formula, case, method, remark, reaction energy [eV]
"three-coordinated Si defect (2 × Si, 1 × O neighbors) near the interface of Si(001) with Al2O3", "0.6 Å into the Si from interface 1, the upper (001) face of Si against Al2O3, total charge 0, reaction: Si• + HCl → Si-Cl + H", LC-ωPBE, "one path at one site in one model; the released atom ends up bonded, not free; the products have a lower arrangement; not checked against measurements", -0.79
Al(N)3 dangling-bond defect near the interfaces of Si3N4 with the polar faces of Al0.25Ga0.75N, "0.7 Å into the Al0.25Ga0.75N from interface 1, the metal face, (0001), of Al0.25Ga0.75N against Si3N4, total charge 0, reaction: Al-H + H′2 → Al-H′ + HH′", RPBE, one path at one site in one model; not checked against measurements, 0.00
"silicon dangling bond with two Si neighbors and one O neighbor, near the interface of a HfO2/SiO2 bilayer on Si(001)", "0.6 Å into the Si from interface 1, the upper (001) face of Si against SiO2, total charge 0, reaction: Si-H + H′2 → Si-H′ + HH′", HISS, one path at one site in one model; the same calculation in HSE06 missed its lab check, -0.42
"Si DB (back bonds: 2 Ge, 1 Si) near the HfO2/SiO2/Si0.75Ge0.25(001) interface (Si0.75Ge0.25 pseudomorphic to Si)", "0.6 Å into the Si0.75Ge0.25 from interface 4, the lower (001) face of Si0.75Ge0.25 against SiO2, total charge 0, reaction: Si• + H2 → Si-H + H", LC-ωPBE, "one path at one site in one model; the released atom ends up bonded, not free; an end point may not be fully relaxed; the path dips below its end; the same calculation in HSE06 missed its lab check", 0.72
arsenic dangling bond with two Ga back-bond neighbors near the interface between Al2O3 and As-terminated GaAs(001), "0.7 Å into the GaAs from interface 1, the upper As-terminated (001) face of GaAs against Al2O3, total charge +1, reaction: As-H + H in a bond of the channel → bare As + H2", HISS, one path at one site in one model; the bonds that change differ from those named; an end point may not be fully relaxed; the path dips below its start; the reactants have a lower arrangement; not checked against measurements, -0.76
"three-coordinated Si defect (2 × Si, 1 × O neighbors) near the interface of Si(001) with SiO2", "1.2 Å into the Si from interface 1, total charge 0, reaction: Si• + HCl → Si-Cl + H", HISS, "one path at one site in one model; the released atom ends up bonded, not free; an end point may not be fully relaxed; the path dips below its start; the path dips below its end; not checked against measurements", -0.83
regular In-O bond near the a-Al2O3/a-InGaZnO4 interface, "2.0 Å into the amorphous InGaZnO4 from interface 1, total charge 0, reaction: among the atoms of In-O + HF, a step that breaks In-O, In-O, In-O, In-O, Zn-O, O-Al and O-H and forms In-O, In-O, In-F, In-O, O-Al, O-Al and O-H", HSE06, one path at one site in one model; may include a change elsewhere in the stack; not checked against measurements, -0.59
"an As dangling bond (backed by one Al, one Ga and one In) near the interface of Al2O3 on As-terminated In0.5Ga0.5As(001)", "1.1 Å into the In0.5Ga0.5As from interface 1, the upper As-terminated (001) face of In0.5Ga0.5As against Al2O3, total charge 0, reaction: among the atoms of As• + HF, a step that breaks F-H and forms As-H", RPBE, one path at one site in one model; not checked against measurements, -0.66
an N dangling bond (backed by three Ga) near the interface of Si3N4 on the polar faces of GaN, "1.0 Å into the GaN from interface 2, the N face, (000-1), of GaN against Si3N4, total charge +1, reaction: N-H + H on an anion → bare N + H2", HISS, "one path at one site in one model; the bonds that change differ from those named; the end was held apart, and is no minimum; the H2 is bound to the site; the path dips below its start; a lower spin state wasn't relaxed; not checked against measurements", 5.05
germanium dangling bond with three oxygen neighbors close to the interface of nitrided GeO2 with Ge(001), "5.1 Å into the amorphous GeO2 from interface 1, total charge 0, reaction: Ge• + H2 → Ge-H + H", r2SCAN, "one path at one site in one model; the end was held apart, and is no minimum; not checked against measurements", 0.97
regular Si-O bond near the a-SiO2/a-InGaZnO4 interface, "0.1 Å into the amorphous InGaZnO4 from interface 2, total charge 0, reaction: Si-O + H2 → Si-H + H-O", r2SCAN+rVV10, one path at one site in one model; an end point may not be fully relaxed; the path dips below its start; the path dips below its end; the products have a lower arrangement; not checked against measurements, 1.27
"three-coordinated Ge defect (2 × Ge, 1 × O neighbors) near the interface of Ge(001) with Al2O3", "0.3 Å into the Ge from interface 2, the lower (001) face of Ge against Al2O3, total charge 0, reaction: Ge• + H2 → Ge-H + H", HSE06, "one path at one site in one model; the released atom ends up bonded, not free; an end point may not be fully relaxed; the path dips below its start; not checked against measurements", 0.22